M-YTaO4, tantalum–yttrium anti-site defect pair, charge: 0
functional: r²SCAN
formation energy of a pair of neighbouring anti-site defects: 2.54 eV

Ba2GeS4 (Pnma), small electron polaron
functional: r2SCAN+rVV10
remark: The perfect crystal gains by a distortion that a defect or a carrier set off in another calculation, so it is probably unstable at 0 K, and these numbers are for the undistorted form
self-trapping energy E_ST: 0.47 eV
level depth from the CBM (E_CBM − E): 1.72 eV
energy cost of the lattice distortion: 1.25 eV
activation energy for hopping: 0.32 eV

Ba2GeO4 (P21/c), N on O's site, site 4e at 0.23 0.18 0.93
functional: r2SCAN with HSE06 band edges
(+3/+2) defect level above the top of the valence band: 1.10 eV
(+3/+2) defect level below the bottom of the conduction band: 4.72 eV
(0/-1) defect level above the top of the valence band: 2.55 eV
(0/-1) defect level below the bottom of the conduction band: 3.28 eV

zinc-blende SiGe (F-43m), Ga on Si's site next to interstitial H, an ordered alloy
functional: HSE06
remark: shallow levels aren't counted
highest stable charge state: 0 e
lowest stable q: -2 e